Computed values

monoclinic Se8 Ta1 Ti1 Zr2 (space group C2/m, monoclinic), (100) plane strained biaxially by +1.5%, remaining dimensions unchanged by GFN1-xTB (tight binding) (remark: doubtful: it relaxed to a cell whose proportions differ from the given one's by over 8%) -> DOS within ~0.4 eV of E_F 0.758 states/eV per atom, strain energy 3.561 meV per atom, mean biaxial stress (tension positive) 1.652 GPa